Calculated properties

According to RPBE//r2SCAN+rVV10, restructured pre-fluorinated monoclinic ZrO2(-111) carrying F, following adsorption of 0.8 HF molecules per nm² (1.33 nm² surface cell) (remark: a rebuilt layer, which a real surface needn't reach) has a vacuum level offset between the modified and unmodified surfaces (modified minus unmodified), referenced to the bulk-like region of the slab of 0.04 eV.
At the ωB97M-V with measured sublimation enthalpies level, the reaction IrCp(CO)2(g) + 1/2 H2(g) → Ir(s) + CpH(g) + 2 CO(g) (remark: this method missed its lab check) shows an enthalpy of reaction at 298 K of 0.71 eV.
According to DFT-r2SCAN, an In atom (bonded to 5 O; 3.75 Å from the defect) at interstitial H (charge -1; as H on metal; nearest metals Ga at 1.7 Å, Ga at 1.7 Å, Ga at 2.8 Å, Ga at 3.1 Å and Zn at 3.3 Å) in amorphous InGaZnO_x (In/Ga/Zn molar ratio 2/1/1) (remark: such values missed their lab check, which had only other elements; a learned potential made the glass; usually not the lowest form at this charge; the sign means little, as η is near 1) has a ¹¹⁵In quadrupolar coupling constant C_Q of -159 MHz and an EFG asymmetry parameter η of 0.94.
According to LDA on PBEsol geometries, randomly placed Si atoms on W sites in W2N (I41/amd) (12.0 per 100 lattice sites, or 18% of the W sites) (remark: many defects may have changed form on relaxing; not fully relaxed) has a DOS at E_F of 0.41 states/(eV atom).
According to HSE06 (partly with r2SCAN force constants) + T-matrix and Boltzmann transport, interstitial Zn in alpha-Al2O3 (R-3c) (charge +2, no free-carrier scattering, 1e20 defects/cm³) (remark: the same calculation in r2SCAN missed its lab check on dopants that give free carriers; the defect's scattering is probably a little low) has a mean defect-induced phonon scattering rate at 2 THz of 1.6 ns⁻¹, a mean defect-induced phonon scattering rate at 3 THz of 9.7 ns⁻¹, a mean defect-induced phonon scattering rate at 4 THz of 92 ns⁻¹, a mean defect-induced phonon scattering rate at 6 THz of 180 ns⁻¹, a mean defect-induced phonon scattering rate at 8 THz of 200 ns⁻¹ and a mean defect-induced phonon scattering rate at 12 THz of 190 ns⁻¹.
According to r2SCAN+rVV10, bis(acetylacetonato)dicarbonylruthenium adsorbed on a full inhibitor layer of aniline (bound by aniline → C6H6N* + ½ H2; 1.9 per nm²), less one molecule per cell, on clean (0001) facet of Ru (1.57 nm² supercell) has a shortest distance from the molecule's C to the surface's Ru of 2.04 Å, a shortest Ru(molecule)–Ru(surface) distance of 2.55 Å, a height of the precursor's Ru relative to the undisturbed layer's topmost non-H atom of 0.0 Å and a net Bader charge on the adsorbed molecule of -1.55 e.
At the DFT-r2SCAN level, an O atom (bonded to 1 In and 2 Ga; 2.40 Å from the defect) at interstitial H (charge +1; as a hydroxyl; nearest metals Ga at 2.4 Å, In at 2.5 Å, Ga at 2.5 Å, Zn at 2.6 Å and Ga at 2.9 Å) in amorphous InGaZnO_x (In/Ga/Zn molar ratio 2/2/1) (remark: not checked against measurements; a learned potential made the glass; without the cell's charged background, about 0.2 eV higher per unit of positive charge; with the core hole its sign may differ) shows an O 1s binding energy shift in the initial-state approximation, relative to the O mean in the pristine film of -0.37 eV and a ΔE_B(O 1s, initial state) with respect to the same site in the defect-free cell of 0.16 eV.
At the PBE0-D3(BJ)//ωB97X-D3(BJ) level, gaseous Zr(MeCp)2⁻ (quartet, anion of: bis(methylcyclopentadienyl)zirconium) shows an electronic energy difference E(doublet) − E(quartet) of 0.39 eV.
At the RPBE + transition-state theory with r2SCAN vibrations level, Cu on Al's site paired with one Al vacancy in Cu3Al (Pmmn) (with the a axis shorter than b) (remark: the same calculation in r2SCAN missed its lab check on diffusion in compounds; its lowest form is Cu vacancy plus 2 × Cu on Al's site; a lower path may exist) shows a log10 D_d ∥ c (defect diffusivity in cm²/s, T = 300 °C) of -10.3.
According to TASK on r2SCAN+rVV10 geometries, the Mo(001)/Pca2_1-Hf0.5Zr0.5O2(001)/Mo(001) junction in short circuit (t_FE = 8 cation layers, cation-ordered, Mo (bcc) strained to the FE, abrupt interfaces, single domain, P referenced to Fm-3m fluorite) (remark: the same calculation in HSE06 missed its lab check; the electrode is strained by up to 5.6%) has a Φ_n (P pointing away from the interface) of 1.77 eV, an electron barrier Φ_e at the interface with positive bound polarization charge of 2.10 eV, a Schottky barrier for holes Φ_Bp (P away from the contact) of 3.56 eV and a depth of the valence-band maximum below the electrode Fermi level (P toward the interface) of 3.24 eV.
According to ωB97M-V//ωB97X-D3(BJ), the gas-phase dissociation MoSF4⁺ (rearranged) → MoF4⁺ + S (remark: not checked against measurements; unsure, as CCSD(T) disagrees) has an E_diss at 0 K of 2.17 eV.
According to HSE06-D3(BJ)//r2SCAN+rVV10, the reaction Al (adatom) + Ga (top layer) → Al (top layer) + Ga (adatom) (an adatom's exchange into the top layer) on clean GaP(110) surface (1.25 nm² surface cell) (remark: not checked against measurements) has a Δ_rE of -0.75 eV.
At the r2SCAN molecular dynamics level, one impact of a neutral 5 eV F atom on uncovered (-111) face of HfO2 in the monoclinic phase (incident along the normal, aimed at a point 0.1 Å from the highest Hf atom, on a line that passes 1.69 Å from O at the top and 0.10 Å from Hf 0.9 Å below the top, slab at 0 K) (remark: not checked against measurements; one trajectory, not a mean) shows a F reflection angle (from the surface normal) of 4 deg and an angle between the incident and final velocities of the scattered F of 176 deg.
According to optB88-vdW//rev-vdW-DF2, ScCp2Cl* + Al(CH3)2* → ScCp2* + Al(CH3)2Cl* on the Al/Sc-terminated Al3Sc(111) surface (remark: the same calculation in rev-vdW-DF2 missed its lab check; the saddle is only one stage's, and another may be higher; DFT didn't follow the whole path) has an activation energy E_a (reference: reactants adsorbed separately) of 0.50 eV.
According to transition-state theory on optB88-vdW//r2SCAN+rVV10, bis(tert-butylimido)bis(dimethylamido)molybdenum adsorbed on a full inhibitor layer of trimethoxy(propyl)silane (bound by Si(nPr)(OMe)3 + H* → SiC5H13O2* + CH4O; 2.8 per nm²), less one molecule per cell, on amorphous SiO2 with 4.1 OH per nm² (1.45 nm² cell) (remark: not checked against measurements; one patch of a glass that a learned potential made; the slab has a lower form; with estimated vibrations) has an Arrhenius activation energy E_a,des for desorption of the intact molecule, T = 250 °C of 1.25 eV, a base-10 logarithm of the rate constant for desorption of the intact molecule in s⁻¹ at 150 °C of 4.8, a base-10 logarithm of the rate constant for desorption of the intact molecule in s⁻¹ at 250 °C of 7.7 and a base-10 logarithm of the rate constant for desorption of the intact molecule in s⁻¹ at 350 °C of 9.6.
At the rev-vdW-DF2 level, *CH2C(CH)O + *O → *CH2C(C)O + *OH on Pt(111) (remark: not checked against measurements) shows a reaction energy for separately adsorbed reactants and products of -0.02 eV.
At the DFT-PBEsol level, polar orthorhombic (Pca21) HfO2 with Si on 6.25% of the cation sites and Ce on 6.25% of the cation sites (stress-free, one quasi-random Hf28Si2Ce2O64 cell, single domain, axis 1 the long one and 3 along the polarization as counted from fluorite) (remark: not checked against measurements) shows a piezoelectric strain coefficient d33 of -3.7 pm/V, a piezoelectric strain coefficient d31 of -4.0 pm/V, a piezoelectric strain coefficient d32 of -3.3 pm/V, a piezoelectric strain coefficient d15 of -4.8 pm/V, a piezoelectric strain coefficient d24 of 10.6 pm/V and a substrate-clamped piezoelectric response d33,f along c of -5.88 pm/V.
At the a collision-limit estimate on CCSD(T)//PBE0-D3(BJ) level, the gas-phase reaction ZrCl3(StBu) → ZrCl3 + StBu (remark: not checked against measurements) shows a log10 of the upper limit to the high-pressure-limit rate constant (s⁻¹) at 200 °C of -19.9, a log10 of the upper limit to the high-pressure-limit rate constant (s⁻¹) at 300 °C of -13.1 and a log10 of the upper limit to the high-pressure-limit rate constant (s⁻¹) at 400 °C of -8.3.
According to DFT-r2SCAN, InP (F-43m) (under a constant hydrostatic pressure of 4 GPa, in tension along [111], other stresses relaxed, stress and strain counted from the hydrostatic state) (remark: past the first instability in r2SCAN) has a min. phonon freq. (17.5% tensile strain, small-supercell q-points, excl. Γ acoustic modes, imaginary if < 0) of -1.08 THz.
According to r2SCAN + T-matrix and Boltzmann transport, the C_As defect in c-BAs (q = -1, n_def = 1 × 10²⁰ cm⁻³, no scattering by free carriers) (remark: this method missed its lab check on dopants that give free carriers) has an avg. phonon-defect scattering rate (ΔM only, f = 1.5 THz) of 0.15 ns⁻¹, an avg. phonon-defect scattering rate (ΔM only, f = 2 THz) of 0.45 ns⁻¹, an avg. phonon-defect scattering rate (ΔM only, f = 3 THz) of 2.1 ns⁻¹, an avg. phonon-defect scattering rate (ΔM only, f = 4 THz) of 6.9 ns⁻¹, an avg. phonon-defect scattering rate (ΔM only, f = 6 THz) of 38 ns⁻¹ and an avg. phonon-defect scattering rate (ΔM only, f = 8 THz) of 62 ns⁻¹.
At the r2SCAN+rVV10//rev-vdW-DF2 level, the reaction Ru(CO)* → Ru* + CO* on Al-terminated RuAl(100) (remark: the same calculation in rev-vdW-DF2 missed its lab check) shows an activation barrier relative to the adsorbed reactant of 1.99 eV.
At the B3LYP-D4/C-PCM with no outer waters level, aqueous [Sc(OH)3(H2O)3] (distorted octahedral, singlet) shows a Sc–OH distance of 2.000 Å and a distance between scandium and the coordinated water oxygen of 2.309 Å.
At the ωB97M-V//ωB97X-D3(BJ) level, the gas-phase dissociative ionization e⁻ + MeCN → CMe + N⁺ + 2 e⁻ (parent molecule: acetonitrile) shows a thermochemical onset at 0 K of 23.74 eV.
According to LAK on r2SCAN geometries, a Ga atom (neighbours O at 1.83, 1.85, 1.95 and 1.96 Å; nearest metal Zn at 2.91 Å; 7.13 Å from the defect) at an O vacancy holding one H (charge 0; as H on metal; the missing O was bonded to 2 Ga and 1 Zn; nearest metals Ga at 1.9 Å, Zn at 1.9 Å, Ga at 2.5 Å, Ga at 3.2 Å and In at 3.4 Å) in amorphous In-Ga-Zn oxide (In:Ga:Zn = 1:3:2) (remark: a learned potential made the glass; this form is never the stable one in HSE06) has a s-projected atomic spin population (PAW sphere) of 0.002 electrons, a p spin population ρ_p inside the atom's PAW sphere of 0.002 electrons and an on-site d spin population (PAW sphere) of 0.000 electrons.